Calculated properties

europium niobium oxide (Eu3NbO6) [P21/c], (010) facet, top layer O, then O and EuO by r²SCAN → m_loc of the uppermost Eu sites 6.43 Bohr magnetons
strontium copper indium sulfide (SrCuInS3) [P21/m], Mg atom occupying an In lattice site, at the chemical potential limit most favorable to the defect by r²SCAN with HSE06 band edges (remark: further charges may be stable) → E_form (EF at midgap) -0.33 eV
aluminum zirconium nitride (AlZr4N3) [P63/mmc], (10-10) facet, top layer Al (out of AlZr2N2), then 2 Zr (out of Zr4N2), 2 N (out of AlZr2N2), AlZr2 (out of AlZr2N2), Zr2N2 (out of Zr4N2), Zr2N2 (out of AlZr2N2) and AlZr2N2 by r²SCAN → tensile surface stress τ averaged over in-plane directions 1.8 N/m
cadmium thallium antimonide (Cd3Tl2Sb3) [C2/m], (20-1) facet, top layer Tl, then Cd, from the bulk band edges by HSE06 → ionization energy 4.23 eV